compound  symmetry  functional  result
K$_{2}$Ni(CO$_{3}$)$_{2}$  R-3m, No. 166  r²SCAN+U  electron density of states mass 5.7 m_e; effective density of conduction states at 300 K 3.4e+20 per cm³; distance to the next conduction band of its spin 0.22 eV; hole mass 2.0 m_e; hole density of states mass 2.9 m_e; effective density of valence states at 300 K 1.3e+20 per cm³
LiVO(CO3)  P21/c  r²SCAN+U  electron density of states mass 4.5 m_e; effective density of conduction states at 300 K 2.4e+20 per cm³; distance to the next conduction band of its spin 0.00 eV; distance to the conduction bottom of the other spin 1.17 eV; hole mass 12 m_e; hole density of states mass 15 m_e
Cs$_{2}$Si(OH)$_{6}$  R-3, No. 148  DFT (r2SCAN)  electron density of states mass 0.46 m_e; effective density of conduction states at 300 K 7.8e+18 per cm³; distance to the next conduction band 1.90 eV; hole mass 16 m_e; hole density of states mass 28 m_e; effective density of valence states at 300 K 3.8e+21 per cm³
MnFeTe$_{2}$  P-4m2, No. 115  r²SCAN+rVV10  electron density of states mass 5.4 m_e; effective density of conduction states at 300 K 3.1e+20 per cm³; distance to the next conduction band of its spin 0.01 eV; hole mass 3.0 m_e; hole density of states mass 6.9 m_e; effective density of valence states at 300 K 4.5e+20 per cm³
CsCdPuTe$_{3}$  Cmcm, No. 63  r²SCAN+rVV10  electron density of states mass 4.6 m_e; effective density of conduction states at 300 K 2.5e+20 per cm³; distance to the next conduction band of its spin 0.01 eV; distance to the conduction bottom of the other spin 1.24 eV; hole mass 0.65 m_e; hole density of states mass 0.47 m_e
Y$_{3}$(SeO$_{3}$)$_{4}$F  P6$_{3}$, No. 173  DFT (r2SCAN)  electron density of states mass 14 m_e; effective density of conduction states at 300 K 1.3e+21 per cm³; distance to the next conduction band 0.00 eV; hole mass 18 m_e; hole density of states mass 20 m_e; effective density of valence states at 300 K 2.2e+21 per cm³
Fr$_{2}$NaGdCl$_{6}$  Fm-3m, No. 225  r²SCAN+rVV10  electron density of states mass 26 m_e; effective density of conduction states at 300 K 3.3e+21 per cm³; distance to the next conduction band of its spin 0.06 eV; distance to the conduction bottom of the other spin 1.01 eV; hole mass 2.6 m_e; hole density of states mass 9.6 m_e
Ca$_{4}$PCl$_{5}$  C2/m, No. 12  r²SCAN+rVV10  electron density of states mass 0.97 m_e; effective density of conduction states at 300 K 2.4e+19 per cm³; distance to the next conduction band 0.95 eV; hole mass 1.0 m_e; hole density of states mass 2.4 m_e; effective density of valence states at 300 K 9.3e+19 per cm³
C$_{5}$H$_{8}$F$_{4}$N$_{2}$O  C2/c, No. 15  r²SCAN+rVV10  electron density of states mass 8.0 m_e; effective density of conduction states at 300 K 5.7e+20 per cm³; distance to the next conduction band 0.25 eV; hole mass 16 m_e; hole density of states mass 10 m_e; effective density of valence states at 300 K 8.1e+20 per cm³
Pb$_{2}$PtO$_{4}$  Pbam, No. 55  DFT (r2SCAN)  electron density of states mass 0.37 m_e; effective density of conduction states at 300 K 5.7e+18 per cm³; distance to the next conduction band 0.36 eV; hole mass 1.8 m_e; hole density of states mass 3.7 m_e; effective density of valence states at 300 K 1.8e+20 per cm³
CsAgBr2  P4/nmm  r²SCAN+rVV10  electron density of states mass 0.29 m_e; effective density of conduction states at 300 K 4e+18 per cm³; distance to the next conduction band 0.48 eV; hole mass 1.1 m_e; hole density of states mass 4.2 m_e; effective density of valence states at 300 K 2.2e+20 per cm³
C$_{4}$H$_{18}$Cl$_{4}$MnN$_{8}$O$_{4}$  P2$_{1}$/c, No. 14  r²SCAN+rVV10  electron density of states mass 6.3 m_e; effective density of conduction states at 300 K 4e+20 per cm³; distance to the next conduction band of its spin 0.00 eV; distance to the conduction bottom of the other spin 0.02 eV; hole mass 27 m_e; hole density of states mass 8.7 m_e
Ba4GeP4  P42/nmc  r²SCAN+rVV10  electron density of states mass 0.91 m_e; effective density of conduction states at 300 K 2.2e+19 per cm³; distance to the next conduction band 0.40 eV; hole mass 0.97 m_e; hole density of states mass 1.5 m_e; effective density of valence states at 300 K 4.7e+19 per cm³
(NH$_{4}$)$_{2}$Ni(SO$_{4}$)$_{2}$·6H$_{2}$O  P2$_{1}$/c, No. 14  r²SCAN+U+rVV10  electron density of states mass 12 m_e; effective density of conduction states at 300 K 1.1e+21 per cm³; distance to the next conduction band of its spin 0.00 eV; distance to the conduction bottom of the other spin 0.30 eV; hole mass 13 m_e; hole density of states mass 6.6 m_e
Na$_{3}$Mg$_{2}$RuO$_{6}$  C2/m, No. 12  DFT (r2SCAN)  electron density of states mass 12 m_e; effective density of conduction states at 300 K 1e+21 per cm³; distance to the next conduction band of its spin 0.02 eV; hole mass 3.9 m_e; hole density of states mass 4.4 m_e; effective density of valence states at 300 K 2.3e+20 per cm³
Rb2NaScCl6  Fm-3m  r²SCAN+rVV10  electron density of states mass 12 m_e; effective density of conduction states at 300 K 1.1e+21 per cm³; distance to the next conduction band 0.00 eV; hole mass 2.1 m_e; hole density of states mass 8.2 m_e; effective density of valence states at 300 K 5.9e+20 per cm³